## Al7 In1 La7 Mg1 O24 (P1)
r2SCAN meta-GGA results
remark: the magnetic order is undecided
largest site-resolved magnetic moment: 0.14 μ_B
saturation magnetization: 0.03 T
abs((N_↑ − N_↓)/(N_↑ + N_↓)) at E_F: 77 %